{"formula": "Ga2SeS", "sg": "Cm", "case": "sheet, 2 layers", "xc": "PBE+D3", "remark": "doubtful", "electron affinity (EA) [eV]": 3.8}
{"formula": "cobalt aluminide", "case": "(110) slab, thickness t ≈ 10 Å", "xc": "DFT (PBEsol)", "average DOS within approximately ±0.2 eV of the Fermi level [states/eV per atom]": 0.589}
{"formula": "VNiSi", "sg": "F-43m", "case": "(110) surface, 5.7 Å film", "xc": "DFT (PBEsol)", "net spin moment [μB per atom]": 0.1}
{"formula": "L1₂-ordered AgPd3", "xc": "EAM (force field)", "volume [Å³/atom]": 15}
{"formula": "tsumoite (bismuth monotelluride)", "case": "V_{Bi}^{×} (site 1 of 3), 36 atoms per supercell", "xc": "PBE+D3(BJ)", "remark": "doubtful: the moment doesn't fit the electron count, so bands are partly filled on this k-mesh", "computed largest spacing between adjacent energy levels near the Fermi level [eV]": 0.280, "computed gap between the highest occupied and lowest unoccupied levels [eV]": 0.000}
{"formula": "tetragonal Fe2 Mo1 Ti1", "sg": "P4/mmm, No. 123", "xc": "DFT (PBE)", "computed electronic band gap [eV]": 0.0}
{"formula": "orthorhombic Au1 In4(110) slab", "sg": "Ccce, No. 68", "case": "t_film = 11.1 Å", "xc": "DFT (PBEsol)", "E_surf [J/m^2]": 0.6}
{"formula": "rhombohedral Bi1 Br6 Sb1", "sg": "R3, No. 146", "case": "2D sheet, 2-layer", "xc": "PBE0@PBE", "electron affinity (EA) [eV]": 3.7}
{"formula": "hexagonal Mo1 S4 Ti1", "sg": "P-6m2, No. 187", "xc": "PBE+D3(BJ)", "cell length a [Å]": 3.218, "unit cell dimension c [Å]": 11.88}
{"formula": "wurtzite magnesium oxide", "sg": "P63mc, No. 186", "case": "Al_{Mg}, 1/18 substitution", "xc": "PET-MAD-S 1.6 (machine-learned potential)", "ΔE_sub [eV]": 0.1}
{"formula": "trigonal Cl2 I1 Na3", "sg": "P-3m1, No. 164", "xc": "DFT (PBE)", "cell length a [Å]": 4.228, "unit cell dimension c [Å]": 10.35}
{"formula": "tetragonal Si3 Sn1", "sg": "P-4m2, No. 115", "case": "Bi_{Sn}, doped with 10% bismuth", "xc": "DFT-LDA", "computed gap between the highest occupied and lowest unoccupied levels [eV]": 0.000}
{"formula": "monoclinic Ge1 Hf1 N8 Si4", "sg": "Pm, No. 6", "xc": "PET-OMat-S (machine-learned potential)", "heat of formation [eV per atom]": -1.0}
{"formula": "orthorhombic Al1 In1 N5 Sc1 Y2", "sg": "Imm2, No. 44", "xc": "r2SCAN meta-GGA", "density [g/cc]": 5.778, "nearest-neighbor distance averaged over all atoms [Å]": 2.247, "cell length a [Å]": 3.245, "unit cell dimension b [Å]": 4.697, "unit cell dimension c [Å]": 16.39, "mean separation ⟨d⟩ between scandium and its 6 closest neighbors [Å]": 2.278}
{"formula": "monoclinic Ge1 Se2 Sn1", "sg": "P21/m, No. 11", "case": "2D sheet, 2-layer", "xc": "HSE06@PBE", "electron affinity (EA) [eV]": 3.8}
{"formula": "cubic titanium carbide", "observed": "formation enthalpy = -185 kJ/mol (NaCl type, 298 K)", "xc": "DFT (PBE)", "heat of formation [eV per atom]": -0.9}
{"formula": "orthorhombic lead chloride(010) slab", "case": "t_film = 9.0 Å", "observed": "bulk PbCl2 (orthorhombic, Pnma): band gap = 4.88 eV (298 K)", "xc": "HSE06@PBE", "computed E_g (direct) [eV]": 4.544}
{"formula": "orthorhombic Co3 Pb1 Sn2 Th3", "sg": "Amm2, No. 38", "xc": "PET-OMat-S (machine-learned potential)", "volume [Å³/atom]": 22}
{"formula": "monoclinic Nb1 S4 Se4 W3", "sg": "Cm, No. 8", "case": "2D sheet, number of layers: 1", "xc": "r2SCAN+D3(BJ)", "WF [eV]": 5.6}
{"formula": "tetragonal Hf1 O6 Sr2 Zr1", "sg": "I4/m, No. 87", "xc": "revPBE", "directionally averaged hole effective mass (harmonic mean) [m₀]": 2.310, "maximum phonon frequency at Γ (simulation cell) [cm⁻¹]": 771.3}
{"formula": "1T-SnSSe", "case": "2D sheet, number of layers: 1", "xc": "r2SCAN+rVV10", "remark": "doubtful", "ionisation energy [eV]": 6.7}
{"formula": "anatase-type tin dioxide", "case": "P_{O}, 1/20 substitution", "xc": "DFT (PBE)", "net spin magnetisation per cell [μ_B]": 1, "maximum atom-resolved spin moment [μ_B]": 0.386}
{"formula": "cubic Li3 Te3 Tl1", "sg": "Pm-3m, No. 221", "case": "V_{Tl}^{×}, 28 atoms per supercell", "xc": "MS2", "average DOS within approximately ±0.4 eV of the Fermi level [states/eV per atom]": 0.402}
{"formula": "monoclinic Ge4 Si1 Sn1", "sg": "C2, No. 5", "case": "Li_{i}^{×}, vs. pure elements, 24 atoms/cell", "xc": "DFT (PBE)", "ΔE_f [eV]": -0.1}
{"formula": "monoclinic Mg1 O6 Sn5", "sg": "Pm, No. 6", "xc": "MACE-MPA-0+D3(BJ) (machine-learned potential)", "K_0 [GPa]": 49}
{"formula": "rhombohedral Cd1 Se1 Te1 Zn1(11-20) slab", "sg": "R3m, No. 160", "case": "t_film = 8.6 Å", "xc": "PBE+D3", "E_surf [J/m^2]": 0.4}
{"formula": "hcp nickel(0001) slab", "sg": "P63/mmc, No. 194", "case": "t_film = 8.2 Å", "xc": "DFT (PBE)", "nearest-neighbor distance averaged over all atoms [Å]": 2.473, "slab thickness between the outermost nuclei [Å]": 6.074, "closest atom–atom distance [Å]": 2.473}
{"formula": "LiSbO2", "sg": "P4mm", "case": "sheet, 1 layer", "xc": "DFT-LDA", "cleavage energy E_cl [J/m^2]": 0.3}
{"formula": "Al2Se3", "sg": "R3", "case": "neutral Al vacancy (3-fold site), 30-atom cell", "xc": "r2SCAN meta-GGA", "remark": "doubtful: the cell, or its vacuum, may be too small for this result", "mean outward NN displacement Δr around the defect [Å]": 1.108, "maximum host-atom displacement [Å]": 1.744}
{"formula": "trigonal Al2 In1 Sb3(11-20) slab", "sg": "P3m1, No. 156", "case": "t_film = 9.0 Å", "xc": "PBE0@PBE", "electron affinity (EA) [eV]": 3.4}
{"formula": "monoclinic Mg1 O3 Sn2(010) slab", "sg": "P21/m, No. 11", "case": "t_film = 4.0 Å", "xc": "PBE0@PBE", "ionisation energy [eV]": 5.9}
{"formula": "trigonal Ba3 O9 Sn2 Zr1", "sg": "P-3m1, No. 164", "xc": "MACE-MPA-0 (machine-learned potential)", "polycrystalline transverse sound velocity [km/s]": 3.543, "θ_D from elastic constants [K]": 475.8}